Computed values

We ran PBEsol on Zn3MgSTe3 (Amm2, no. 38) and found that its bulk modulus B0 is 49 GPa.
We ran rVV10 on Zn6Te5S (Cm, no. 8) and found that its bulk modulus B0 is 26 GPa.
We ran PBEsol on Y2ScInN4 (Pmmm) and found that its bulk modulus B0 is 177 GPa.
We ran PET-OMAD-S (machine-learned potential) on Bi2CaSrB2S8 (Cm, no. 8) (remark: doubtful: it relaxed to a cell whose proportions differ from the given one's by over 8%) and found that its bulk modulus B0 is 21 GPa.
When AgCu2InSe4 (I-42m) is calculated with PBEsol, the bulk modulus B0 is 67 GPa.
When Sr3PCl3 (Pm-3m, no. 221) is calculated with PBEsol, the bulk modulus B0 is 37 GPa.
When Ti3SnC (titanium tin carbide) (Pm-3m, no. 221) is calculated with PET-OMat-S (machine-learned potential), the bulk modulus B0 is 145 GPa.
When Ba2AuO2F (R-3m) is calculated with HSE06, the bulk modulus B0 is 46 GPa.
When CaCo2SiSn (I4mm, no. 107) is calculated with PBEsol, the bulk modulus B0 is 100 GPa.
We ran PBEsol on Pd3CuSn2 (P4/mmm) and found that its bulk modulus B0 is 142 GPa.
We ran MACE-MPA-0 (machine-learned potential) on PtPbBiO6 (P312) and found that its bulk modulus B0 is 50 GPa.
When Cd2ZnS2Te (P3m1) is calculated with PBEsol, the bulk modulus B0 is 54 GPa.
When Hf2CN4 (P-3m1, no. 164) is calculated with PBEsol, the bulk modulus B0 is 177 GPa.
When MgTiAu2 (P63/mmc) is calculated with PET-MAD-S 1.6 (machine-learned potential), the bulk modulus B0 is 111 GPa.
We ran PBEsol on griceite (lithium fluoride) and found that its bulk modulus B0 is 75 GPa. In the lab, it shows a bulk modulus of 67 GPa (cubic, polycrystal, 293 K).
We ran r²SCAN on ordered Mg0.5Hg0.5Te (P-4m2, no. 115) and found that its bulk modulus B0 is 39 GPa.
When InBi2SbSe6 (Pm, no. 6) is calculated with PET-OMat-S (machine-learned potential), the bulk modulus B0 is 21 GPa.
When Hf2TiSnC4 (hafnium titanium tin carbide) (P3m1, no. 156) is calculated with MACE-MPA-0+D3(BJ) (machine-learned potential), the bulk modulus B0 is 134 GPa.
We ran rVV10 on Ge2Bi2TeSe5 (Cm, no. 8) and found that its bulk modulus B0 is 28 GPa.
When Zn2La2AsSbO2 (P4mm, no. 99) is calculated with PBEsol, the bulk modulus B0 is 71 GPa.
We ran PBEsol on Rb2MgI4 (I4/mmm) and found that its bulk modulus B0 is 14 GPa.
We ran rVV10 on Pt2ZrHfSe4Te4 (C2/m, no. 12) and found that its bulk modulus B0 is 41 GPa.
When Ba2Au2Ag2Sn3Ge (C2) is calculated with PBEsol, the bulk modulus B0 is 64 GPa.
We ran SG4 on the Sc-Pd-Au compound Sc3Pd2Au (P4/mmm, no. 123) and found that its bulk modulus B0 is 120 GPa.